| Formula | Space group | System | Method | Remark | ⟨v_F⟩ [10⁵ m/s] |
|---|---|---|---|---|---|
| Ge1 Ta1 | P63/mmc | - | DFT (r2SCAN) | - | 5.379 |
| As2 Cd1 Pb1 | P-4m2 | at a pressure of 2 GPa | DFT (LDA) | - | 4.271 |
| Al1 La1 Li2 | Fm-3m | - | RPBE+D3 | doubtful | 3.553 |
| hafnium nitride (HfN) | P63/mmc | - | DFT (r2SCAN) | doubtful | 6.934 |
| moncheite (platinum ditelluride) | - | same cell size and shape as VTe2 | PBE+D3(BJ) | doubtful | 6.107 |
| simple cubic bismuth | Pm-3m | - | DFT-PBE | doubtful | 15.87 |